First-principles data

r2SCAN predicts that fcc Cu symmetric tilt Σ5 (310)/[001] GB with Pt solute (substituting for Cu 2.7 Å from the boundary plane, one solute atom per 0.81 nm²) (remark: this method missed its lab check) has a segregation energy ΔE_seg from a bulk Cu substitutional site (negative if bound) of 0.05 eV.